First-principles data

| Formula | Symmetry | Theory | Result |
|---|---|---|---|
| hexagonal BaMg<sub>2</sub>Mo<sub>3</sub>O<sub>12</sub> | P6<sub>3</sub>/m | G₀W₀@r2SCAN | calculated excess of the least direct gap over the band gap by G0W0, before the exciton 0.02 eV |
| monoclinic Sr<sub>2</sub>(HSO<sub>4</sub>)<sub>2</sub>(SO<sub>4</sub>) | C2/c | DD-r2SCANH with spin-orbit coupling | calculated band gap 10.30 eV |